thermal ALD of MoSi2 on Mo/Si-terminated tetragonal MoSi2(110) from MoF6, then SiH4, doses: 10 Pa for 2 s then 100 Pa for 10 s, with 5 s purges by a mean-field microkinetic model on r2SCAN+rVV10//rev-vdW-DF2 (worse than guessing on published processes) (remark: this model missed its lab check; some by-products' volatility is assumed; saturation is unsure, as dense layers rebuild the surface; no growth of MoSi2; that may be false, as this functional puts deposition too far uphill; the amount may depend on the film's assumed reach) -> net growth per cycle of molybdenum at a deposition temperature of 100 °C 0.00 atoms/nm², net growth per cycle of silicon at a deposition temperature of 100 °C 0.00 atoms/nm², net growth per cycle of molybdenum at a deposition temperature of 200 °C 0.00 atoms/nm², net growth per cycle of silicon at a deposition temperature of 200 °C 0.00 atoms/nm²
thermal ALD cycle Mo(C$_6$H$_6$)$_2$ → purge → SiH$_3$Cl → purge for Mo$_5$Si$_3$ on the Si-terminated (110) surface of Mo$_5$Si$_3$, doses: 10 Pa for 2 s then 100 Pa for 10 s, with 5 s purges by a mean-field microkinetic model on RPBE//rev-vdW-DF2 (worse than guessing on published processes) (remark: this model missed its lab check; the model has no sink for the precursor's carbon, so any that stays limits growth; no growth of Mo5Si3; that may be false, as this functional puts deposition too far uphill) -> net growth per cycle of molybdenum at a deposition temperature of 100 °C 0.00 atoms/nm², net growth per cycle of silicon at a deposition temperature of 100 °C 0.00 atoms/nm², net growth per cycle of molybdenum at a deposition temperature of 200 °C 0.00 atoms/nm², net growth per cycle of silicon at a deposition temperature of 200 °C 0.00 atoms/nm², net growth per cycle of molybdenum at a deposition temperature of 300 °C 0.00 atoms/nm², net growth per cycle of silicon at a deposition temperature of 300 °C 0.00 atoms/nm²
thermal Mo ALD on Mo(321) (MoO$_2$(acac)2/purge/O$_2$/purge), doses: 10 Pa for 2 s then 100 Pa for 10 s, with 5 s purges, acac: acetylacetonate by a mean-field microkinetic model on r2SCAN+rVV10//rev-vdW-DF2 (worse than guessing on published processes) (remark: this model missed its lab check; every site acts as a step edge in the model; the precursor already loosens a ligand as it lands; the model has no sink for the precursor's carbon, so any that stays limits growth; saturation is unsure, as dense layers rebuild the surface; no growth of Mo, with solid C favoured; that may be false, as this functional puts deposition too far uphill) -> net growth per cycle of molybdenum at a deposition temperature of 300 °C 0.00 atoms/nm²